First-principles data

According to PBEsol ΔSCF on r²SCAN+rVV10 geometries, a surface Ga atom (bonded to 3 O, and to Cl of the adsorbate; 0.1 Å below the adsorbate-free surface's top heavy atom; Ga-O 1.76 to 1.87 Å, Ga-adsorbate Cl 2.36 Å) beside reacted SiMe3Cl (split into C3H9Si (on O) and Cl (on Ga)) on clean β-Ga2O3(010) surface (adsorbate coverage of 0.73 per nm²) (remark: its lab check passed, but had no case like this; the surface is metastable, as it has a lower form; other products may be lower) has a core-level Ga 2p3/2 binding-energy shift (relative to the substrate's own line) of 0.13 eV. At the r²SCAN ΔSCF on r²SCAN+rVV10 geometries level, a surface Ga atom (bonded to 3 N, and to W of the adsorbate; 0.1 Å above the adsorbate-free surface's top heavy atom) beside reacted W(CO)6 (split into C6O5W (on Ga and N) and O (on Ga)) on clean GaN(10-10) slab (adsorbate coverage of 1.01 per nm²) (remark: its lab check passed, but had no case like this; other products may be lower) shows a core-level Ga 2p3/2 binding-energy shift (relative to the substrate's own line) of 0.67 eV, an initial-state part of the Ga 2p3/2 shift (relative to the substrate's own line) of 0.88 eV and a final-state (screening) part of the Ga 2p3/2 shift (relative to the substrate's own line) of -0.21 eV. According to PBEsol ΔSCF on r²SCAN+rVV10 geometries, a surface Ga atom (bonded to 3 O, and to N of the adsorbate; 1.1 Å below the adsorbate-free surface's top heavy atom) beside the adsorbed product of the step O-H* + O-Hf(NMe2)3* → (O)2Hf(NMe2)2* + HNMe2 (earlier: Hf(NMe2)4 binds at O-H and loses NMe2 as HNMe2) on amorphous InGaZnO4 with 6.9 OH per nm² (coverage 0.86 per nm²) (remark: its lab check passed, but had no case like this; one small patch, and a learned potential made the glass; the surface is metastable, as it has a lower form; the product may have lower forms) has a core-level Ga 2p3/2 binding-energy shift (relative to the substrate's own line) of 0.40 eV. At the PBEsol ΔSCF on r²SCAN+rVV10 geometries level, a Ga atom (in C2H6Ga; bonded to 2 C, and to 2 O of the surface) of the adsorbed product of the step GaMe3 → GaMe2* + Me* on clean wz-ZnO(10-10) surface (adsorbate coverage of 0.75 per nm²) (remark: not checked against measurements; the product may have lower forms) shows a core-level Ga 2p3/2 binding-energy shift (relative to Ga bonded to 3 C in gaseous GaMe3) of -0.91 eV.